{"formula": "clean Mo(110) compared with amorphous SiO2 with an OH density of 4.1 nm⁻²", "case": "initial uptake of bis(tert-butylimido)bis(dimethylamido)molybdenum after the inhibitor (dimethylamino)trimethylsilane (100 Pa; a layer with a one-molecule gap in each cell wherever it stays), under 10 Pa of precursor", "xc": "transition-state theory on rev-vdW-DF2//r²SCAN+rVV10 (no better than guessing on published processes)", "remark": "this method missed its lab check on sticking probabilities; first steps on ideal surfaces, not a film's selectivity; one patch of a glass that a learned potential made; the slab has a lower form; this approach missed its lab check on selectivity; uptake on Mo(110) may be too high; uptake on SiO2 is rough", "lg of the substrate-to-substrate uptake rate ratio, Mo(110) divided by SiO2, T = 150 °C": 4.9, "lg of the substrate-to-substrate uptake rate ratio, Mo(110) divided by SiO2, T = 250 °C": 5.6}